{"formula": "(101) surface of α-cristobalite SiO2 with a single-silanol density of 4.9 nm⁻²", "case": "C atom (in C2H6ClO3Si; bonded to 3 H and O) of the adsorbed product of the step O-SiMe2Cl* + O3 → O-SiMeCl(OOOMe)* (earlier: SiMe2Cl2 binds at O-H and loses Cl as HCl), adsorbed at an areal density of 0.61/nm²", "xc": "PBEsol ΔSCF on r2SCAN+rVV10 geometries", "remark": "its lab check passed, but had no case like this; the product may have lower forms", "core-level C 1s binding energy (from the vacuum level of the adsorbate-free surface, calibrated to one measured line) [eV]": 292.21}
{"formula": "clean Al(111)", "case": "C atom (bonded to 2 H, O and C; one of 4 alike) of intact adsorbed Si(OEt)4, adsorbed at an areal density of 0.91/nm²", "xc": "RPBE ΔSCF on r2SCAN+rVV10 geometries", "remark": "its lab check passed, but had no case like this; the hole is probably overscreened in this small cell", "core-level C 1s binding energy (from the Fermi level, calibrated to one measured line) [eV]": 287.50}